Calculated properties

(10-10) surface of AlN with one OH group bound to each outermost aluminum atom and one hydrogen atom to each outermost nitrogen atom, N atom (in C8H25HfN4; bonded to H, 2 C and Hf) of reacted Hf(NMe2)4 (split into C6H18HfN3 (on O) and C2H7N (with H from the slab, with no bond to the surface)), adsorbate coverage of 1.08 per nm² by PBEsol ΔSCF on r2SCAN+rVV10 geometries (remark: its lab check passed, but had no case like this; the surface is metastable, as it has a lower form; other products may be lower) → BE(N 1s) relative to E_vac of the surface prior to adsorption (single-line experimental calibration) 404.18 eV, N 1s binding energy shift relative to the substrate peak 2.31 eV
gas-phase reaction MoH2Cp2 + C6H5OH → MoH2(OC6H5)Cp + CpH, second reactant: a molecular model of a phenolic hydroxyl; surface modeled: an oxidised carbon mask, or a resist by r2SCAN-D4//ωB97X-D3(BJ) (remark: not checked against measurements; the saddle lies below the separated products; part of the path wasn't followed, so the barrier may be higher) → enthalpy barrier at 298 K with respect to the free reactants on the singlet potential energy surface 129.9 kJ/mol
SiH3CH3 on the Si-terminated IrSi(011) surface (axes b < a < c) with a precoverage of 7.6 Si per nm², A = 1.57 nm² by r2SCAN+rVV10//rev-vdW-DF2 (remark: the same calculation in rev-vdW-DF2 missed its lab check on clean surfaces) → binding energy to the surface (negative if bound) -0.40 eV
[B(H2PO4)2(OH)(H2O)] in aqueous solution, tetrahedral, singlet, ligand bound by 2 phosphoryl O, protonated at phosphoryl O ×4; ligand, in any protonation state: phosphate by ωB97M-V/SMD//B3LYP-D4 with no outer waters → orbital energy of the HOMO -11.376 eV, ε_LUMO (orbital may be diffuse) 0.569 eV, gas-to-solution transfer energy (continuum solvent model) -123.5 kJ/mol, magnitude of the dipole moment 10.01 D
Cu diffusion along the coincidence interface of Rh(111) with Ti-terminated TiN(111), matched at 16:13 surface cells, rotated by 13.9°, TiN strained by -0.4% and -0.4% by PBEsol (remark: the same calculation in r2SCAN missed its lab check; an idealized interface; metastable, as the host can rebuild around the defect) → E_seg relative to the most stable bulk Rh site (negative = bound) -0.19 eV
wurtzite GaN (P63mc), B on Ga's site next to interstitial Ga, charge 0, Cs symmetry, local vibrational mode: the 4th highest of 4, in a phonon gap by r2SCAN (remark: its lab check passed, but had no case like this) → harmonic frequency 366 cm^-1, harmonic vibrational frequency with the defect's ¹¹B replaced by ¹⁰B 379 cm^-1
Ge(110), with one H on each top Ge atom, after adsorbing 17.7 O per nm², reaction 1/2 O2(g) → O(surface), 1.36 nm² cell by RPBE//r2SCAN+rVV10 (remark: r2SCAN+rVV10 missed its lab check on metals; a rebuilt layer, which a real surface needn't reach) → average ΔE of reaction over the coverage range from zero to the present coverage -2.21 eV, ΔEr averaged over the coverage interval starting at 8.8 nm⁻² and ending at this coverage -2.01 eV
Bi/Au(100), single adatom at a close-packed step by transition-state theory on PBEsol with r2SCAN+rVV10's prefactor (remark: the same calculation in r2SCAN+rVV10 missed its lab check on barriers) → single-path hop rate of a step-attached adatom along the step foot at 25 °C 210000 s⁻¹, single-path hop rate of a step-attached adatom along the step foot at 100 °C 5.2e+06 s⁻¹, single-path hop rate of a step-attached adatom along the step foot at 250 °C 2e+08 s⁻¹, single-path hop rate of a step-attached adatom along the step foot at 400 °C 1.6e+09 s⁻¹
hydroxylated hexagonal La2O3(0001) at a coverage of 10.0 OH per nm², band of the O-H stretch of OH bonded to three La (3 modes per cell) at the reacting site before the step O-H* + HfCl4 → O-HfCl3* + HCl, simulation cell of 1.2 nm² by rev-vdW-DF2 (remark: such values missed their lab check in r2SCAN+rVV10; one of several forms of this termination) → ω_harm (intensity-weighted mean) 3689 cm^-1
amorphous In-Ga-Zn oxide (In:Ga:Zn = 3:1:1), metal atom (of those within 4 Å) whose 1s level changes most at interstitial H (charge +1) by LAK on r2SCAN geometries (remark: such values missed their lab check, which had only other elements; a learned potential made the glass; some sites aren't minima in HSE06; some sites include a lasting rearrangement of the glass) → mean abs(C_Q) of ¹¹⁵In over 22 sites where the atom is In 224 MHz, min abs(C_Q) for ¹¹⁵In over 22 sites where that atom is In 144 MHz, maximum magnitude of the ¹¹⁵In quadrupolar coupling constant C_Q over 22 In sites 379 MHz, ¹¹⁵In C_Q magnitude std. dev. (1σ, 22 In sites) 63 MHz, mean magnitude of the ¹¹⁵In quadrupolar coupling constant C_Q over the 8 sites coordinated by 5 O 241 MHz, mean magnitude of the ¹¹⁵In quadrupolar coupling constant C_Q over the 13 sites coordinated by 6 O 208 MHz
clean Si(001)-2×1, with its top layer of Sb, neutral Pb atom on Si's site, 2.36 nm² cell by RPBE//r2SCAN+rVV10 (remark: r2SCAN+rVV10 missed its lab check) → ΔE(9→2), negative when favorable -0.52 eV, E_seg, 9th → 3rd layer, between dimer rows (negative if favorable) -0.37 eV, segregation energy from layer 9 to layer 4 (between dimer rows), negative if favorable -0.27 eV, energy of the atom in the fourth layer under a dimer row relative to the ninth layer 0.14 eV, energy of the atom in the sixth layer relative to the ninth layer -0.02 eV
Si–H bond of SiH(GeH3)2–H, a SiGe cluster model, cleaved by OH⁻ with N(CH3)4⁺ in water, reactants plus 3 explicit H2O, preformed etchant complex conc. 1 M, associative mechanism by ωB97M-V/SMD//B3LYP-D4 (remark: this method missed its lab check) → relative electronic energy of the pre-reactive complex (separated reactants set to zero) -28.1 kJ/mol, ΔE_elec of TS1 (Si-O formation) vs. separated reactants -19.8 kJ/mol, ΔEel (separated reactants → INT1 adduct) -42.3 kJ/mol, electronic energy of IM2 (bond cleaved, new group attached to the centre) with respect to the isolated reactants 3.5 kJ/mol, ΔE(TS3, H transfer) relative to isolated reactants 5.5 kJ/mol, electronic energy of the post-reactive complex measured from the reactants at infinite separation -98.1 kJ/mol
near-interfacial O_i defect in an a-HfO2/a-InGa3Zn2O8 stack, located 1.1 Å inside the amorphous InGa3Zn2O8 layer from interface 1, coordinated by 1 Hf + 1 O at charge +2 and by 1 Ga + 1 Hf + 1 In at charge -2 by HSE06 (remark: one site in one model; this method missed its lab check) → defect level (+2/+1) above EV of a-InGa3Zn2O8 1.35 eV, (+2/+1) charge transition level below the CBM of amorphous InGa3Zn2O8 1.51 eV, defect level (+2/+1) above EV of a-HfO2 0.82 eV, (+2/+1) charge transition level below the CBM of amorphous HfO2 4.73 eV, defect level (+1/0) above EV of a-InGa3Zn2O8 1.41 eV, (+1/0) charge transition level below the CBM of amorphous InGa3Zn2O8 1.45 eV
gaseous AlMe2(GeH3), name: (germyl)dimethylaluminium by binary-encounter-Bethe (BEB) theory on G0W0 levels//ωB97X-D3(BJ) (remark: not checked against measurements) → total ionisation cross section σ_ion for 10 eV electrons 0.129 Å², total ionisation cross section σ_ion for 12 eV electrons 0.839 Å², total ionisation cross section σ_ion for 15 eV electrons 3.00 Å², total ionisation cross section σ_ion for 20 eV electrons 6.94 Å², total ionisation cross section σ_ion for 30 eV electrons 11.8 Å², total ionisation cross section σ_ion for 50 eV electrons 14.9 Å²
V_O near the amorphous-Al2O3/SnO(001) interface, layer: amorphous Al2O3, distance from interface 2: 4.9 Å, bonded atoms: 3 Al by TASK (remark: one site in one model; a lower structure may be missing; the same calculation in HSE06 missed its lab check) → effective U for charge state +1 -0.58 eV
[BaF(OH)(H2O)4] in aqueous solution, roughly pentagonal pyramidal, singlet by B3LYP-D4/C-PCM with 12 explicit outer waters → average barium–fluorine bond length 2.607 Å, average Ba–O(hydroxide) bond length 2.650 Å, mean Ba–O(H2O) bond length 2.793 Å, number of solute–H···OH₂ hydrogen bonds to the outer waters 8, count of accepted hydrogen bonds from outer-sphere water 5